HSE06 on r2SCAN geometries predicts that slip by 1/2[1-10] on (111) in ZnTe (space group F-43m) (in the shuffle set, with 10×10²⁰ free electrons per cm³) (remark: not checked against measurements) has a unstable stacking fault energy (also relaxed sideways) of 374 mJ/m². HSE06 on r2SCAN geometries gives slip by 1/2[11̄0] on the (111) plane in boron arsenide (space group F4̄3m) (in the shuffle set, with 10×10²⁰ free electrons per cm³) (remark: not checked against measurements) a unstable stacking fault energy (relaxed only along the normal) of 2793 mJ/m². r²SCAN predicts that slip by [100] on (001) in CoSi2 (space group Fm-3m) (between atomic planes 1.29 Å apart, under 3% compressive strain along the plane's normal, counting the work against that constant stress) (remark: not checked against measurements) has a unstable stacking fault energy (also relaxed sideways) of 2273 mJ/m² and a fraction of the slip at the energy's maximum (also relaxed sideways) of 0.25. PBEsol on r2SCAN geometries predicts that slip by 1/2[11̄0] on the (111) plane in cadmium telluride (space group F4̄3m) (in the shuffle set, under 2% compressive biaxial strain in the plane) (remark: not checked against measurements) has a unstable stacking fault energy (relaxed only along the normal) of 417 mJ/m².